We ran transition-state theory on HSE06-D3(BJ)//r2SCAN+rVV10 on the reaction O-H* + SiH3(NSi2H6) → O-SiH3* + disilazane (first ligand exchange) on hydroxylated monoclinic HfO2(-111), with 2.3 terminal OH and 2.3 bridging OH per nm² (1.31 nm² cell) (remark: r2SCAN+rVV10 missed its lab check on barriers; a more strongly bound state lies off this path; other bonds change too; the products lie above the transition state) and found that its log10 of the surface reaction rate constant in s⁻¹, starting from the adsorbed state, at 100 °C is 9.9, its log10 of the surface reaction rate constant in s⁻¹, starting from the adsorbed state, at 200 °C is 10.3, its log10 of the surface reaction rate constant in s⁻¹, starting from the adsorbed state, at 300 °C is 10.6 and its log10 of the surface reaction rate constant in s⁻¹, starting from the adsorbed state, at 400 °C is 10.8.
When an ordered monolayer of the phosphonic acid C6H7O3P (R-PO(OH)2 → RPO3* + H2, R = phenyl) on pristine Ru(0001) (3.97 molecules/nm², 2 per cell) is calculated with optB88-vdW on rev-vdW-DF2 geometries (remark: not checked against measurements), the reaction energy per molecule relative to the uncoated surface and gas-phase molecules (negative = favorable) is -2.52 eV.